Simulation summary

CoGeH$_{3}$ (space group Cmcm, #63); rev-vdW-DF2; density 4.977 g/cc; mean NN distance 1.434 Å; cell length a 3.146 Å; b-axis lattice constant 12.82 Å; lattice parameter c 4.451 Å; mean distance d$_{avg}$ of the 3 nearest atoms from the Ge site 2.227 Å
Co3Pt2Pd2 (space group I4/mmm); DFT-PBE; density 13.60 g/cc; mean NN distance 2.584 Å; cell length a 2.708 Å; lattice parameter c 25.97 Å; mean distance d$_{avg}$ of the 12 nearest atoms from the Pd site 2.789 Å